Simulation summary

Zn(0001)/NbSi$_2$(11−21) (C40 structure) by r²SCAN+rVV10 => interface separation energy 2.29 J/m^2, wetting angle 0 degrees, interfacial distance 1.86 angstrom
a-Ta$_{0.6}$Al$_{0.4}$O$_{2.1}$/4H-SiC heterojunction by r²SCAN with hybrid band edges (remark: a learned potential made the glass) => valence-band offset ΔE$_v$ (barrier for holes from the semiconductor into the insulator) 2.472 eV
Ta3Si on amorphous ZrO2 by r²SCAN (remark: a learned potential made the glass; this method failed a lab check: effective work function on HfO₂) => WF_eff 4.034 eV
ZrOs/GaAs(001) by r²SCAN with HSE06 band edges (remark: this method failed its lab check) => n-type SBH 0.41 eV, p-type SBH 0.81 eV
PbSe(100) on Sr$_3$Ti$_2$O$_7$(001) by r²SCAN+rVV10 => work of separation per unit area 0.54 J/m^2, shortest interfacial contact distance 2.27 angstrom, interface dipole 1.38 eV
ErH₂ in contact with 3C-SiC (001) by r²SCAN with HSE06 band edges (remark: this method failed its lab check; 4f levels left out) => n-type SBH 0.41 eV, p-type SBH 1.82 eV
AuSn(10-10) on La$_2$SiO$_5$(010) by r²SCAN+rVV10 => shortest interfacial contact distance 2.14 angstrom, interface dipole 1.25 eV
ScPdSb(110) on La$_2$O$_2$Te(103) by r²SCAN+rVV10 => work of separation per unit area 1.02 J/m^2, shortest interfacial contact distance 2.01 angstrom, interface dipole 1.08 eV
TiAl(101)/HfO$_2$(001) (baddeleyite structure) by r²SCAN+rVV10 with HSE06 band edges => n-type SBH 1.28 eV
Ca2In on GaN(000-1) by r²SCAN => interface energy 1.15 J/m^2
R-3m Al4C3(0001) on Fd-3m MgRh2O4(111) by r²SCAN+rVV10 with HSE06 band edges => valence band offset (film relative to the substrate) 0.95 eV, conduction band offset (film relative to the substrate) -0.02 eV
Hf$_2$Si/β-Ga$_2$O$_3$(001) by r²SCAN with HSE06 band edges (remark: this method failed its lab check) => n-type SBH -0.12 eV, p-type SBH 4.31 eV
a-ZrO$_2$/Tc$_3$Ir interface by r²SCAN with HSE06 band edges (remark: a learned potential made the glass; doubtful) => p-type SBH 3.488 eV
CdSiAs$_2$(110) on AgInS$_2$(110) by r²SCAN+rVV10 => work of separation per unit interface area 1.35 J/m^2, shortest interfacial contact distance 2.19 angstrom, interface dipole -0.28 eV
a-Al$_2$O$_3$/Tl interface by r²SCAN (remark: a learned potential made the glass; this method failed a lab check: effective work function on HfO₂) => WF_eff 3.776 eV
P63/mmc Ti(10-11) on P63/mmc MoS2(0001) by r²SCAN+rVV10 with HSE06 band edges (remark: this method failed a lab check: a barrier's change between two metals on one substrate) => n-type SBH 0.71 eV, p-type SBH 0.73 eV; vs measured: Ti on MoS2: Schottky barrier for electrons = 50 meV (multilayer flake transistor contacts, n-type)